{"compound": "rock-salt SrS", "space_group": "Fm-3m", "method": "optB88-vdW", "E_form [eV/atom]": -2.38, "expt.": "formation enthalpy = -110 kcal/mol (298 K)"}
{"compound": "hexagonal ErSi2", "method": "DFT-LDA", "E_form [eV/atom]": -0.58}